Simulation summary

Calculations on ZrBa2Li2Se4S (Cm) with HSE06 (remark: doubtful: it includes the strain energy of another functional's geometry) yield an energy of mixing from Li2Ba2ZrS5 and Li2Ba2ZrSe5 in the C2/m structure of 8.207 meV/atom.